DFT results

| compound | symmetry | method | average volume per atom [A^3/atom] |
|---|---|---|---|
| monoclinic BiCd₂Sr₄Sb₃ | Cm, monoclinic | HSE06 hybrid DFT | 34.4 |
| orthorhombic Sr₂BaNa₃AsSb₂ | Amm2, orthorhombic | DFT (PBEsol) | 30.7 |
| trigonal In₂CuNi₂ | P3m1, trigonal | r2SCAN meta-GGA | 15.8 |
| CoC | Fm-3m | r2SCAN meta-GGA | 7.9 |
| tetragonal WMoHfO₉ | P4mm, tetragonal | PET-OMat-S (machine-learned potential) | 15.2 |
| IrCoGe2 | Fm-3m | PET-OMat-S (machine-learned potential) | 14.1 |
| monoclinic HgCd₂Ag₃P₃S₁₂ | C2, monoclinic | r2SCAN meta-GGA | 24.5 |
| orthorhombic SnPb₂S₃ | Immm, orthorhombic | r2SCAN meta-GGA | 26.0 |